First-principles data

With r2SCAN with HSE06 band edges, we obtain for a Cl-for-O substitution in Mg3TeO6 (R-3) (18f site at (0.03, 0.2, 0.4), most favorable growth conditions for the defect) a formation energy with the Fermi level at midgap of 2.09 eV.

Calculations on Zr3La4O12 (P1) with r2SCAN meta-GGA yield a heat of formation of -3.7 eV atom⁻¹.

Calculations on C on N's site next to a vacancy of Ga in wurtzite GaN (P63mc) with HSE06 hybrid DFT (remark: C_N–v_Ga(0) can rearrange into a lower defect; C_N–v_Ga can rearrange into a lower defect) yield a trap level Et − Ev (0/-3) of 2.39 eV and a trap depth Ec − Et (0/-3) of 0.81 eV.

With r2SCAN meta-GGA, we obtain for the Nb3YS6 (10-11) surface (P63/mcm) (top layer Nb, then S, S, Nb, S and Y, from the bulk band edges) an EA of 3.3 eV.

Calculations on a N-for-O substitution in SmRbO2 (R-3m) with HSE06 hybrid DFT (remark: 4f levels left out) yield a trap level Et − Ev (+3/+2) of 0.24 eV, a trap depth Ec − Et (+3/+2) of 4.69 eV, a trap level Et − Ev (+2/+1) of 1.14 eV, a trap depth Ec − Et (+2/+1) of 3.79 eV, a trap level Et − Ev (+1/0) of 1.49 eV and a trap depth Ec − Et (+1/0) of 3.44 eV.

With RPA+ on r2SCAN's orbitals, we obtain for vacancy-mediated Ga diffusion on the Mg sublattice in MgO (-1 charge state) (remark: this method missed its lab check) an energy barrier for migration in three dimensions of 2.05 eV.

Calculations on the SnAuNd (0001) surface (P63mc) (top layer Au, then Sn and, on the other side, top layer Nd, then Sn) with r2SCAN meta-GGA yield an avg. surface energy γs of 1.29 J/m2 and a directionally averaged mean tensile surface stress f of 0.7 N/m.

Calculations on interstitial O in SnSrO3 (Imma) with r2SCAN with HSE06 band edges (remark: further charges may be stable; The perfect crystal gains by a distortion that a defect or a carrier set off in another calculation, so it is probably unstable at 0 K, and these numbers are for the undistorted form) yield a ZPL (e⁻ capture at q = +1) of 2.43 eV, a relaxation energy for electron capture in charge state +1 of 0.83 eV, a mean energy of the phonons coupled to electron capture by a center of charge +1 of 70 meV, a classical NMP barrier (e⁻ capture, initial charge state +1) of 0.77 eV, an emission maximum assuming radiative electron capture by a center of charge +1 of 1.60 eV and an emission bandwidth at 300 K for electron capture by a center of charge +1 of 0.61 eV.

With r2SCAN with HSE06 band edges, we obtain for a H interstitial in SrSi7P10 (P1) a trap level Et − Ev (+1/0) of 1.34 eV and a trap depth Ec − Et (+1/0) of 0.02 eV.

Calculations on a defect pair of a missing Mo atom and a Cl-for-S substitution in molybdenite (MoS2) (P63/mmc) with HSE06 hybrid DFT (remark: Cl_S–v_Mo(-3) may not be converged) yield a net magnetic moment of the defect with charge -3 of 0 Bohr magnetons.

With HSE06 hybrid DFT, we obtain for Co migration by the interstitial mechanism in SiGe (F-43m) (ordered zinc-blende, charge +1, unpaired electrons: 2) a 3D migration energy barrier Em of 0.76 eV.

With r2SCAN meta-GGA, we obtain for the Ni8La16O33 (101) surface (I-4) (top layer O, then 3 O, O and La) an E_vac − EF of 4.1 eV.